formula, symmetry, case, method, upper cut-off frequency enclosing 50% of the integrated spectral thermal conductivity κ(ω) for 100 nm grains [cm-1], upper cut-off frequency enclosing 90% of the integrated spectral thermal conductivity κ(ω) for 100 nm grains [cm-1]
Li2ZrTeO6, R3, at 600 K, r²SCAN, 97, 299
Ba3ZrF10, Cmcm, temp. 300 K, r²SCAN, 60, 392
Rb3P6N11, P4132, at 300 K, r²SCAN, 169, 556
ordered Sr0.5Ca1.5Ge, Pmc2_1, temp. 300 K, r²SCAN, 52, 133
Be2GeSiN4, I-4, temp. 300 K, r²SCAN, 188, 513
Ta2RuPtSn2, I-42d, at 300 K, r²SCAN, 72, 136
CuNiGaF6, P-31c, temp. 300 K, r²SCAN+U, 60, 244
orthorhombic SmTiO3, -, temp. 600 K, r²SCAN+U, 73, 342
Mn2InCr3Se8, R-3m, temp. 600 K, r²SCAN, 49, 126
HoCuS2, Pnma, temp. 300 K, r²SCAN, 45, 123
MnNb4O12, P1, at 300 K, r²SCAN+U, 71, 166
MgMnV(PO4)2F2, P-1, temp. 300 K, r²SCAN+U, 105, 287
Mg3MoN4, Pmn2_1, temp. 600 K, r²SCAN, 122, 278
ordered Hg0.5Cd0.5Te, I-42d, temp. 300 K, r²SCAN+rVV10, 31, 81
HfZr2Pd4Sb4, I-42m, temp. 300 K, r²SCAN, 56, 131
AsP5, Cm, temp. 600 K, r²SCAN+rVV10, 89, 182